* Ba2CaTeO6 in Fm-3m, neutral O vacancy: r2SCAN change of the net moment by a vacancy 0.00 μB
* Si39C41 in P-4, neutral Si vacancy: r2SCAN change of the net moment by a vacancy 0.00 μB
* cubic Sc3Co4Al8 in Fm-3m, neutral cobalt vacancy defect: r2SCAN change of the net moment by a vacancy -1.87 μB
* monoclinic Sr21B6N20 in P2, neutral nitrogen vacancy defect: r2SCAN change of the net moment by a vacancy 1 μB
* orthorhombic LiCrSiO4 in Pnma, neutral oxygen vacancy defect: r2SCAN+U change of the net moment by a vacancy 0.00 μB
* monoclinic Pd7Se2 in P21/c, neutral selenium vacancy defect: r2SCAN change of the net moment by a vacancy 0.00 μB
* trigonal Ti3B8O6N8 in P-3, neutral nitrogen vacancy defect: r2SCAN change of the net moment by a vacancy 0.98 μB
* triclinic Cs4BeGa3Ti3O12(AsO4) in P1, neutral oxygen vacancy defect: r2SCAN change of the net moment by a vacancy 0.00 μB
* orthorhombic Cs2Zn3Se4 in Ibam, neutral zinc vacancy defect: r2SCAN+rVV10 change of the net moment by a vacancy 0.00 μB
* Ni3Th9O16 in P-3m1, neutral O vacancy: r2SCAN change of the net moment by a vacancy 0.00 μB
* orthorhombic Li7BiSe2 in Ibam, neutral selenium vacancy defect: r2SCANh change of the net moment by a vacancy 0.00 μB
* triclinic Zr24IrO47 in P1, neutral oxygen vacancy defect: r2SCAN change of the net moment by a vacancy 0.00 μB
* monoclinic Ca6Sc15Th2HfO32 in Pm, neutral oxygen vacancy defect: r2SCAN change of the net moment by a vacancy 1.45 μB
* tetragonal ordered AlAs0.5P0.5 in P-4m2, neutral aluminum vacancy defect: r2SCAN change of the net moment by a vacancy 3 μB
* cubic Sr3BiI3 in Pm-3m, neutral iodine vacancy defect: r2SCAN+rVV10 change of the net moment by a vacancy 1 μB
* tetragonal CuZnSiP5 in I-4, neutral copper vacancy defect: r2SCAN change of the net moment by a vacancy 0.00 μB
* Ti4Ni3Pd9 in P-6m2, neutral Ni vacancy: r2SCAN change of the net moment by a vacancy 0.00 μB
* rhombohedral ScAl in R-3m, neutral scandium vacancy defect: r2SCAN change of the net moment by a vacancy 1.21 μB
* Sr12GeAs3N4 in Im-3, neutral N vacancy: r2SCAN change of the net moment by a vacancy 0.00 μB
* orthorhombic Nb2Mo2O11 in Pmn21, neutral oxygen vacancy defect: r2SCAN change of the net moment by a vacancy 1.08 μB
* Sc2CuAu in Fm-3m, neutral Au vacancy: r2SCAN change of the net moment by a vacancy 0.00 μB
* V2AlC MAX phase in P63/mmc, neutral carbon vacancy defect: r2SCAN change of the net moment by a vacancy 0.00 μB
* tetragonal Ti2Ni4Pd5Zn in P4/mmm, neutral titanium vacancy defect: r2SCAN change of the net moment by a vacancy 2.68 μB
* Sr4As2S in I-42d, neutral S vacancy: r2SCAN+rVV10 change of the net moment by a vacancy 0.00 μB
* orthorhombic AlB12C6N10 in Amm2, neutral nitrogen vacancy defect: r2SCAN change of the net moment by a vacancy 0.99 μB
* rhombohedral Sr5Bi2Te2 in R3, neutral tellurium vacancy defect: r2SCAN+rVV10 change of the net moment by a vacancy 0.00 μB
* delafossite AgAlO2 in R-3m, neutral O vacancy: HSE06 change of the net moment by a vacancy 0.00 μB
* tetragonal Hf5RhGa2 in I4/mcm, neutral gallium vacancy defect: r2SCAN change of the net moment by a vacancy 2.29 μB
* orthorhombic Ni9Al6Si10 in Imm2, neutral nickel vacancy defect: PBEsol change of the net moment by a vacancy 0.00 μB
* tetragonal FeRh3Al4 in P4/mmm, neutral iron vacancy defect: r2SCAN change of the net moment by a vacancy -3.03 μB
* hexagonal Be3TaN3 in P-6m2, neutral nitrogen vacancy defect: r2SCANh change of the net moment by a vacancy 1 μB
* trigonal GaZrAsO6 in P312, neutral oxygen vacancy defect: HSE06 change of the net moment by a vacancy 0.00 μB